DFT results

diamond-cubic germanium, P-F pair (P_Ge–F_i), at the measured lattice, charge 0 | DFT (r2SCAN) (remark: such values missed their lab check; one k-point can split like atoms by about 0.3 eV) | initial-state contribution to the Ge 2p XPS binding-energy shift from the pristine crystal, averaged over 3 atoms 6.2 Å from the defect centre: -0.16 eV
zinc-blende Si0.5Ge0.5, Rh substituting for Si, an ordered alloy, charge +1 | DFT (r2SCAN) (remark: such values missed their lab check; one k-point can split like atoms by about 0.3 eV) | initial-state contribution to the Ge 2p XPS binding-energy shift from the pristine crystal, averaged over 4 atoms 2.4 Å from the defect centre: 0.31 eV
alpha-quartz germanium(IV) oxide (space group P3121), H in an interstitial position, charge +1 | DFT (r2SCAN) (remark: such values missed their lab check) | defect-induced change in the 2p binding energy of one germanium atom 3.0 Å from the center of the defect (initial-state model, relative to the perfect crystal): 0.68 eV | initial-state O 1s core-level binding-energy shift relative to the perfect crystal (single atom 3.1 Å from the defect center, lower value of the 2 inequivalent sites at that distance): 0.56 eV | initial-state ΔE_B(O 1s) w.r.t. perfect crystal (one atom at r = 3.1 Å from defect center, higher-valued of 2 site types at this r): 0.63 eV | defect-induced change in the 2p binding energy of one germanium atom 3.1 Å from the center of the defect (initial-state model, relative to the perfect crystal): 0.65 eV | initial-state O 1s core-level binding-energy shift relative to the perfect crystal (single atom 3.3 Å from the defect center, lower value of the 2 inequivalent sites at that distance): 0.61 eV | initial-state ΔE_B(O 1s) w.r.t. perfect crystal (one atom at r = 3.3 Å from defect center, higher-valued of 2 site types at this r): 0.89 eV